| Compound | Symmetry | System | Method | Remark | Result |
|---|---|---|---|---|---|
| trigonal Nb2N | P-31m | vacancy-mediated Be diffusion, substitutional on the Nb site, paired with V_Nb | optB86b-vdW on r2SCAN geometries | the same calculation in r2SCAN missed its lab check | activation energy of diffusion at a fixed vacancy concentration 2.21 eV |
| the first transition state in the aqueous cleavage of the Si-Si bond of SiH3-SiH3 (a cluster model of silicon) by OH⁻ | - | no further explicit waters, etchant at 1 mol/L, associative path; at this point: Si-O forms | ωB97M-V/SMD//B3LYP-D4 | the vibrations don't confirm a saddle | Wiberg bond index of the Si–Si bond to the leaving group 1.01; intrinsic atomic orbital (IAO) charge on the Si center 0.41 e; IAO atomic charge on the departing Si atom 0.40 e; Wiberg bond order of the Si–O bond being formed 0.07 |
| second TS in the cleavage of the Si-N bond of Si(NHSiH3)(NH2)2-NH2 by OH⁻ with N(CH3)4⁺ in water (cluster model of Si₃N₄) | - | 3 further explicit waters, etchant at 1 mol/L, its parts already together, associative path; at this point: H transfer | B3LYP-D4/C-PCM | - | Si-N bond distance (bond to the leaving group) 1.773 angstrom; abs(ν_imag) 997 cm-1 |
| hydroxylated bixbyite In2O3(111), with 3.4 bridging OH per nm² | - | surface O atom (bonded to 3 In; accepting an H bond from N; 0.4 Å below the adsorbate-free surface's top heavy atom) beside reacted Hf(NEtMe)4 (turned into C12H33HfN4 (with H from the slab, on O)), coverage 0.56 per nm² | PBEsol ΔSCF on r2SCAN+rVV10 geometries | its lab check passed, but had no case like this; other products may be lower | BE(O 1s) relative to E_vac of the surface prior to adsorption (single-line experimental calibration) 533.69 eV; O 1s BE shift from the substrate signal -0.37 eV |